Calculated properties

## H2 adsorbed on Ru(10-15) precovered with 1.8 chd per nm², 1.69 nm² cell, chd: 1,3-cyclohexadiene
RPBE//rev-vdW-DF2 results
remark: the same calculation in rev-vdW-DF2 missed its lab check on clean surfaces; an adsorbed state may be short-lived; it may split as it lands; the clean surface's cell may differ in width
coverage-induced change in adsorption energy from the clean surface (positive if weaker): 0.08 eV

## Ir(C2H4)2(acac)* on Ir(211) with 7.7 pre-adsorbed NH* per nm², 1.82 nm² cell, acac: acetylacetonate
RPBE//rev-vdW-DF2 results
remark: the same calculation in rev-vdW-DF2 missed its lab check on clean surfaces; it may split as it lands; it binds differently on the clean surface
coverage-induced change in adsorption energy from the clean surface (positive if weaker): 0.94 eV

## H adatom on acetylacetonate-covered Rh(211) (1.7 ligands nm⁻²), 1.78 nm² cell, acac: acetylacetonate
rev-vdW-DF2 results
remark: this method missed its lab check on clean surfaces; the clean surface's cell may differ in width
coverage-induced change in adsorption energy from the clean surface (positive if weaker): -0.01 eV

## MoCl5 adsorbed on Mo(321) already carrying 16.2 B adatoms per square nanometre, 1.11 nm² cell
rev-vdW-DF2 results
remark: this method missed its lab check on clean surfaces; it may split as it lands; an adsorbed state may be short-lived; the search may have missed a lower arrangement of the layer; the clean surface was searched harder than the layer
coverage-induced change in adsorption energy from the clean surface (positive if weaker): 2.79 eV

## AlH(CH3)2 adsorbed on Al/Sc-terminated Al3Sc(111) precovered with 2.5 (MeCp) per nm², 2.03 nm² cell
RPBE//rev-vdW-DF2 results
remark: the same calculation in rev-vdW-DF2 missed its lab check on clean surfaces; the surface itself rearranges; the layer rearranges into a higher form than its reference, and a lower one may exist; an adsorbed state may be short-lived; may include a further rebuilding of the surface; the clean surface's cell may differ in width
coverage-induced change in adsorption energy from the clean surface (positive if weaker): 0.94 eV

## atomic Cl adsorbed on Co/Si-terminated CoSi(100) precovered with 0.6 iPr-dad per nm², 1.56 nm² cell, iPr-dad: 1,4-diisopropyl-1,4-diazabutadiene
r²SCAN+rVV10//rev-vdW-DF2 results
remark: the same calculation in rev-vdW-DF2 missed its lab check on clean surfaces; the energy of spin polarization is rev-vdW-DF2's; the slab's lower magnetic state isn't used; the clean surface's cell may differ in width
coverage-induced change in adsorption energy from the clean surface (positive if weaker): -0.14 eV

## AlH(CH3)/NiAl(110) (Al/Ni termination, Cp precoverage 3.7 nm⁻²), 1.64 nm² cell
optB88-vdW//rev-vdW-DF2 results
remark: the same calculation in rev-vdW-DF2 missed its lab check on clean surfaces; the clean surface's cell may differ in width
coverage-induced change in adsorption energy from the clean surface (positive if weaker): 0.45 eV

## Al(CH3CH(CH2)CH3)3 adsorbed on Al-terminated θ-CuAl2(001) precovered with 2.7 (Cp) per nm², 1.83 nm² cell
r²SCAN+rVV10//rev-vdW-DF2 results
remark: the same calculation in rev-vdW-DF2 missed its lab check on clean surfaces; an adsorbed state may be short-lived; it binds differently on the clean surface
coverage-induced change in adsorption energy from the clean surface (positive if weaker): 0.05 eV

## SiH4* on CsCl-structured RuSi(110), Ru/Si-terminated, precovered with 14.4 Si nm⁻², 0.97 nm² cell
r²SCAN+rVV10//rev-vdW-DF2 results
remark: the same calculation in rev-vdW-DF2 missed its lab check on clean surfaces; an adsorbed state may be short-lived; it may split as it lands; it binds differently on the clean surface
coverage-induced change in adsorption energy from the clean surface (positive if weaker): 1.57 eV

## SiH4 adsorbed on the CH3O-precovered Si-terminated NbSi2(10-12) surface (7.8 CH3O/nm²), 1.53 nm² cell
rev-vdW-DF2 results
remark: this method missed its lab check on clean surfaces; the surface itself rearranges; an adsorbed state may be short-lived; it may split as it lands; it binds differently on the clean surface
coverage-induced change in adsorption energy from the clean surface (positive if weaker): 0.67 eV

## SiH3CH3 adsorbate on the Si termination of TiSi2(111) (C54 structure) with an existing chlorine adlayer of 10.3 atoms nm⁻², 1.36 nm² cell
optB88-vdW//rev-vdW-DF2 results
remark: the same calculation in rev-vdW-DF2 missed its lab check on clean surfaces; the surface itself rearranges; the layer rearranges into a lower form than its reference; may include a further rebuilding of the surface; it binds differently on the clean surface
coverage-induced change in adsorption energy from the clean surface (positive if weaker): 0.06 eV

## SiH3N(CH3)2 adsorbed on Si-terminated IrSi(011) (axes b < a < c) precovered with 3.8 N(CH3)2 per nm², 1.57 nm² cell
r²SCAN+rVV10//rev-vdW-DF2 results
remark: the same calculation in rev-vdW-DF2 missed its lab check on clean surfaces; the layer rearranges into a higher form than its reference, and a lower one may exist; it may split as it lands; a pose with a barely broken bond is lower; an adsorbed state may be short-lived
coverage-induced change in adsorption energy from the clean surface (positive if weaker): 0.97 eV

## AlI2 adsorbed on the Cl-precovered (6.6 nm⁻²), Al/Co-terminated CoAl(110) surface, 0.91 nm² cell
r²SCAN+rVV10//rev-vdW-DF2 results
remark: the same calculation in rev-vdW-DF2 missed its lab check on clean surfaces; an adsorbed state may be short-lived; a bond is so stretched that an adsorbate may be little more than its pieces; the slab's lower magnetic state isn't used
coverage-induced change in adsorption energy from the clean surface (positive if weaker): 1.43 eV

## Al(C2H5)3 adsorbed on the Al-terminated Al3Ta(110) surface pre-covered by 5.7 Br nm⁻², 1.4 nm² cell
rev-vdW-DF2 results
remark: this method missed its lab check on clean surfaces; an adsorbed state may be short-lived; it may split as it lands; it binds differently on the clean surface
coverage-induced change in adsorption energy from the clean surface (positive if weaker): 0.19 eV

## Mo(CO)6 on CH3-precovered (4.8 nm⁻²) Si-terminated tetragonal MoSi2(112), 1.65 nm² cell
r²SCAN+rVV10//rev-vdW-DF2 results
remark: the same calculation in rev-vdW-DF2 missed its lab check on clean surfaces; an adsorbed state may be short-lived; it binds differently on the clean surface
coverage-induced change in adsorption energy from the clean surface (positive if weaker): 0.23 eV

## SiHI2 adsorbed on the CH3-precovered Si-terminated TaSi2(10-12) surface (7.9 CH3/nm²), 1.53 nm² cell
RPBE//rev-vdW-DF2 results
remark: the same calculation in rev-vdW-DF2 missed its lab check on clean surfaces; the surface itself rearranges; an adsorbed state may be short-lived; the layer has a lower arrangement that the search missed
coverage-induced change in adsorption energy from the clean surface (positive if weaker): 1.21 eV

## SiH3N(CH3)2/RhSi(011) (MnP-type, b < a < c setting, Si-terminated) with 10.1 F/nm² preadsorbed, 1.58 nm² cell
RPBE//rev-vdW-DF2 results
remark: the same calculation in rev-vdW-DF2 missed its lab check on clean surfaces; the surface itself rearranges; the layer rearranges into a lower form than its reference; it may split as it lands; an adsorbed state may be short-lived; the layer has a lower arrangement that the search missed; may include a further rebuilding of the surface; it binds differently on the clean surface
coverage-induced change in adsorption energy from the clean surface (positive if weaker): 0.63 eV

## Ni(acac)2 adsorbed on Ni/Si-terminated NiSi(111) precovered with 3.9 I per nm², 1.54 nm² cell, acac: acetylacetonate
rev-vdW-DF2 results
remark: this method missed its lab check on clean surfaces; it binds differently on the clean surface
coverage-induced change in adsorption energy from the clean surface (positive if weaker): 0.40 eV

## Co(tmeda)Cl2 adsorbed on Si-terminated CoSi2(111) precovered with 8.1 Cl per nm², 1.49 nm² cell, tmeda: tetramethylethylenediamine
rev-vdW-DF2 results
remark: this method missed its lab check on clean surfaces; the surface itself rearranges; an adsorbed state may be short-lived; the clean surface was searched harder than the layer; it binds differently on the clean surface
coverage-induced change in adsorption energy from the clean surface (positive if weaker): 1.38 eV

## AlH(CH3) adsorbed on the F-precovered (9.8 nm⁻²), Al/Ir-terminated IrAl(110) surface, 1.02 nm² cell
rev-vdW-DF2 results
remark: this method missed its lab check on clean surfaces; the surface itself rearranges; the layer rearranges into a higher form than its reference, and a lower one may exist; a bond is so stretched that an adsorbate may be little more than its pieces; the layer has a lower arrangement that the search missed; the search may have missed a lower arrangement of the layer; may include a further rebuilding of the surface
coverage-induced change in adsorption energy from the clean surface (positive if weaker): -1.31 eV